Calculated properties

the reaction Al(CH3CH(CH2)CH3)(hfac)* → Al(CH3CH(CH2)CH3)* + hfac* on Al/Cu-terminated θ-CuAl2(101), hfac: hexafluoroacetylacetonate | rev-vdW-DF2 (remark: the saddle has no imaginary mode on a rigid slab) | breaking Al-O bond distance at the TS 3.16 Å | q_Bader(ads) at the TS -1.79 e | zero-point energy contribution to the forward activation barrier -0.04 eV